Crystal & Case & Method & Result \\
\hline
wurtzite Al0.75Sc0.25N alloyed with La at 16.7% of the cation sites & (0001) film, in-plane biaxial strain +2%, a single quasi-random Al28Sc12La8N48 configuration & r2SCAN+rVV10 & mean Bader charge on Al atoms 2.47 e; mean Bader charge on La atoms 1.81 e; mean Bader charge on Sc atoms 1.89 e; mean Bader charge on N atoms -2.22 e \\
layered hexagonal Al0.75Sc0.25N alloyed with In (4.17% of the cation sublattice), flat layers imposed & zero external stress, random alloy modelled by one Al34Sc12In2N48 SQS & r2SCAN+rVV10 & mean Bader charge on Al atoms 2.51 e; mean Bader charge on Sc atoms 1.88 e; mean Bader charge on In atoms 1.65 e; mean Bader charge on N atoms -2.32 e \\